First-principles data

When a Zr-on-Ca substitution in CaWO4 (C2/c) (1 in 4) is calculated with DFT (PBEsol) (remark: doubtful: it relaxed to a cell whose proportions differ from the given one's by over 8%), the theoretical widest gap near the Fermi level is 2.979 eV and the theoretical gap between filled and empty levels is 0.000 eV.
When a neutral Ga vacancy (site 3 of 6) in InGa6P5As2 (R3m) (42-atom cell) is calculated with hybrid DFT (HSE06), the theoretical widest gap near the Fermi level is 0.759 eV and the theoretical gap between filled and empty levels is 0.000 eV.